A (010) film of IrNiO4 (approximately 12 Å in thickness, {110}-oriented with respect to the parent tetragonal axes) was studied in GGA-PBEsol, where its work function equals 6.82 eV.
Within r²SCAN, the (001) surface of Nb8V2Mo [C2/m] (10.6 Å film) is found to have a work function of 3.84 eV.
a tetragonal BaCaSb(100) slab [P4/nmm] (12.3 Å thick) was studied in LDA, where its work function equals 2.79 eV.
Within HSE, a (001) film of Ni5GeAs2 (thickness t ≈ 11 Å (ordered-cell indices), P substitution at the outermost As sites) is found to have a work function of 5.44 eV.
Within r²SCAN, a trigonal Nb3MoAl2C2(11-20) slab [P3m1] (7.7 Å thick) is found to have a work function of 3.65 eV.
A (110) film of Cs2TlMnCl6 (thickness t ≈ 8 Å (ordered-cell indices), Br substitution at the outermost Cl sites) was studied in r²SCAN, where its work function equals 5.77 eV.
The (100) surface of SrZn2Sn2 [P21/m] (4.7 Å film) was studied in HSEsol, where its work function equals 3.85 eV.
A (010) film of RuSnSe (thickness t ≈ 9 Å (ordered-cell indices), S substitution at the outermost Se sites) was studied in OFR2, where its work function equals 4.41 eV.